{"formula": "amorphous HfO2 with 6.7 OH per 100 Å² of surface", "case": "reaction O-H* + Hf(OtBu)4 → O-Hf(OtBu)3* + tBuOH (Hf(OtBu)4 = tetrakis(tert-butoxo)hafnium) at a full inhibitor layer of (dimethylamino)trimethylsilane (bound by SiMe3(NMe2) + H* → SiC3H9* + C2H7N; 2.5 per nm²), 1.19 nm² surface unit cell", "xc": "r2SCAN+rVV10", "remark": "not checked against measurements; a surface atom is drawn up, over an unknown barrier; an unconfirmed saddle; one patch of a glass that a learned potential made; the top may be a constrained point on the way into the layer", "TS energy relative to separated reactants [eV]": 0.51}
{"formula": "bare tungsten(110)", "case": "reaction [C3H2N2]H* + Hf(NMe2)4 → [C3H2N2]Hf(NMe2)3* + HNMe2 (Hf(NMe2)4 = tetrakis(dimethylamido)hafnium) at a full inhibitor layer of imidazole (bound by imidazole → C3H3N2* + ½ H2; 6.1 per nm²), A = 1.48 nm², P = 10 Pa", "xc": "transition-state theory on r2SCAN+rVV10", "remark": "not checked against measurements; with estimated vibrations", "Arrhenius activation energy referenced to the adsorbed state at 250 °C [eV]": 1.20, "log10 of the forward prefactor in s⁻¹ at 250 °C, with the adsorbed state as the initial state": 8.5, "log10[k(250 °C)/s⁻¹] for the adsorbed precursor state reacting": -3.1, "log10 of the backward rate constant (s⁻¹) at 250 °C": 12.2, "log10 γ (γ = reaction probability per collision) at 250 °C": -16.1}
{"formula": "bare molybdenum(110)", "case": "inhibitor layer of 1-hexene (bound by BuCHCH2 → BuCHCH2*), 1.54 nm² surface unit cell", "xc": "r2SCAN+rVV10", "remark": "this method missed its lab check on layers' densities and losses; another form of the layer is likelier", "maximum coverage before sites run out or added molecules gain over 0.7 eV less than the first [molecules per nm²]": 3.3}
{"formula": "bare ruthenium(0001)", "case": "reaction [C5H6O2]H* + CoCp2 → [C5H6O2]Co(C5H5)* + CpH (CoCp2 = bis(cyclopentadienyl)cobalt) at a full inhibitor layer of acetylacetone (enol) (bound by Hacac → C5H7O2* + ½ H2; 2.5 per nm²), less one molecule per cell,, A = 1.57 nm², P = 10 Pa", "xc": "transition-state theory on optB88-vdW//r2SCAN+rVV10", "remark": "not checked against measurements; a structure isn't fully relaxed; from a constrained structure, not a true saddle; with estimated vibrations", "log10[k(250 °C)/s⁻¹] for the adsorbed precursor state reacting": -14.6}